K(110) bonded to YF3(111); r2SCAN+rVV10 with HSE06 band edges; electron barrier: 2.42 eV
I4/mmm WSi2(101) on C2/c Y2GeO5(20-1); r2SCAN+rVV10 with HSE06 band edges (remark: this method failed a lab check: a barrier's change between two metals on one substrate); electron barrier: 1.46 eV; hole barrier: 4.40 eV
Zn(0001) on HfSiO4(100) (zircon structure); r2SCAN+rVV10 with HSE06 band edges; electron barrier: 1.94 eV
ZrSi2–InP(110) interface; r2SCAN with HSE06 band edges (remark: this method failed a lab check: a barrier's change between two contacts on one III–V crystal; this method failed a lab check: a barrier's change between two nitrides or other such compounds on Si or Ge); electron barrier: -0.15 eV; hole barrier: 1.48 eV
interfacial H interstitial, NiSi(001) on Si(001), 2D concentration of 1.12×10¹⁴ atoms per cm²; DFT (r2SCAN) (remark: an idealized interface; this method failed its lab check); electron barrier: 0.66 eV; hole barrier: 0.12 eV
Ni2Ge–AlGaSb2(001) interface; r2SCAN with HSE06 band edges (remark: this method failed a lab check: a barrier's change between two contacts on one III–V crystal; this method failed a lab check: a barrier's change between two nitrides or other such compounds on Si or Ge); electron barrier: 0.46 eV; hole barrier: 0.39 eV
Co(0001) on NaTaO3(120) (orthorhombic perovskite structure); r2SCAN+rVV10 with HSE06 band edges; electron barrier: 0.40 eV
Pm-3m SrMg(100) on P-4m2 Ga2AsP(100) [zincblende (110)]; r2SCAN+rVV10 with HSE06 band edges (remark: this method failed a lab check: a barrier's change between two metals on one substrate); electron barrier: 0.95 eV; hole barrier: 0.81 eV
P63/m Nb3Te4(10-10) on Pnnm FeAs2(010); r2SCAN+rVV10 with HSE06 band edges (remark: this method failed a lab check: a barrier's change between two metals on one substrate); electron barrier: 0.41 eV; hole barrier: 0.91 eV
PtSi(100)/ilmenite-type CaSnO3(01-12) Schottky contact; r2SCAN+rVV10 with HSE06 band edges (remark: this method failed a lab check: a barrier's change between two metals on one substrate); electron barrier: 1.70 eV; hole barrier: 3.11 eV
Sn(100)/Gd2O3(110) Schottky contact; r2SCAN+rVV10 with HSE06 band edges (remark: this method failed a lab check: a barrier's change between two metals on one substrate; 4f levels left out); electron barrier: 1.75 eV; hole barrier: 3.64 eV
La3S4–InAlAs2(001) interface; r2SCAN with HSE06 band edges (remark: this method failed its lab check); electron barrier: 0.19 eV; hole barrier: 1.17 eV
PtSb–Si(111) interface; r2SCAN with HSE06 band edges (remark: this method failed its lab check); electron barrier: 0.72 eV; hole barrier: 0.40 eV
Y2In–SiGe(001) interface; r2SCAN with HSE06 band edges (remark: this method failed its lab check); electron barrier: 0.33 eV; hole barrier: 0.70 eV
hexagonal YSi2(11-20)/InN(10-10) Schottky contact; r2SCAN+rVV10 with HSE06 band edges (remark: this method failed a lab check: a barrier's change between two metals on one substrate); electron barrier: -0.73 eV; hole barrier: 1.41 eV
YSe(100)/Te(10-10) Schottky contact; r2SCAN+rVV10 with HSE06 band edges (remark: this method failed a lab check: a barrier's change between two metals on one substrate); electron barrier: 0.23 eV; hole barrier: 0.18 eV
Ga2AsP covered by amorphous La0.9Zn0.1O1.45; r2SCAN with hybrid band edges (remark: a learned potential made the glass; this method failed its lab check); electron barrier: 1.378 eV; hole barrier: 1.951 eV
I4/mcm Cr5B3(001) on P42/nmc HfO2(001); r2SCAN+rVV10 with HSE06 band edges (remark: this method failed a lab check: a barrier's change between two metals on one substrate); electron barrier: 1.83 eV; hole barrier: 4.47 eV
P6/mmm LaCu2(10-10) on F-43m TiPtGe(110); r2SCAN+rVV10 with HSE06 band edges (remark: this method failed a lab check: a barrier's change between two metals on one substrate); electron barrier: 0.95 eV; hole barrier: 0.55 eV
YSb–α-Ga2O3(0001) interface; r2SCAN with HSE06 band edges (remark: this method failed its lab check); electron barrier: 0.76 eV; hole barrier: 3.86 eV
Ni3P(110)/LaOCl(001) Schottky contact; r2SCAN+rVV10 with HSE06 band edges (remark: this method failed a lab check: a barrier's change between two metals on one substrate); electron barrier: 1.71 eV; hole barrier: 3.89 eV
Pd(110) contact to α-In2Se3 monolayer (tetrahedral In down); r2SCAN+rVV10 with HSE06 band edges (remark: this method failed a lab check: a barrier's change between two contacts, against spectra); electron barrier: 0.693 eV; hole barrier: 0.844 eV
Co2MnAl(110)/AlInAs2(100) [zincblende (110)] Schottky contact; r2SCAN+rVV10 with HSE06 band edges (remark: this method failed a lab check: a barrier's change between two metals on one substrate); electron barrier: 0.44 eV; hole barrier: 0.96 eV
Zr5Ge3 on AlN(000-1); r2SCAN with HSE06 band edges (remark: this method failed its lab check); electron barrier: 2.49 eV; hole barrier: 3.12 eV